Calculated properties

With MS2, we obtain for B₃PAsSb (P3m1) an average electron effective mass of 0.33 m_0.
Calculations on B2NP (P-4m2) with GGA-PBE yield an average electron effective mass of 0.29 m_0.
Calculations on monoclinic Na₂CO₃ (under biaxial strain of +1.5% in the (001) plane, other dimensions fixed) with r2SCAN meta-GGA yield an average electron effective mass of 0.61 m_0.
With GGA-PBE, we obtain for HfZrO4 (Pc) (on the lattice of HfTiO4) an average electron effective mass of 0.81 m_0.
Calculations on Cs₄BiTaCl₁₂ (R-3m) with r2SCAN meta-GGA (remark: doubtful) yield an average electron effective mass of 4.77 m_0.
With DFT-LDA, we obtain for ZrSiC₂ (P3m1) (remark: doubtful) an average electron effective mass of 0.48 m_0.
With GFN1-xTB (tight binding), we obtain for SnSi₅C₆ (Cm) an average electron effective mass of 0.44 m_0.
With GGA-PBEsol, we obtain for a two-dimensional (2D) nanosheet of WMoS₂Te₂ (under an in-plane biaxial strain of +2%) an average electron effective mass of 0.42 m_0.
With DFT-LDA, we obtain for Sc₂AlN₃ (Immm) (remark: doubtful) an average electron effective mass of 0.28 m_0.
With GGA-PBE, we obtain for ScInN₂ (P4/mmm) an average electron effective mass of 0.08 m_0.
Calculations on BN (P6₃/mmc) with r2SCAN meta-GGA yield an average electron effective mass of 0.58 m_0.
Calculations on SnSi4C5 (P3m1) (+3% uniaxial strain along [1-100], other dimensions held) with GFN1-xTB (tight binding) (remark: doubtful) yield an average electron effective mass of 0.75 m_0.
Calculations on HfZrGeTiO₈ (I-4) with GGA-PBEsol yield an average electron effective mass of 2.40 m_0.
With DFT-LDA, we obtain for In₂AsAlN₄ (Pm) (remark: doubtful: the gap is so narrow that the bands may be inverted) an average electron effective mass of 0.34 m_0.
Calculations on YLuTa₂O₈ (C2) with WC (remark: doubtful) yield an average electron effective mass of 1.39 m_0.
With GGA-PBEsol, we obtain for Ga₂AlAs₃ (Imm2) (+1.6% uniaxial deformation along [010], cell otherwise fixed) an average electron effective mass of 0.03 m_0.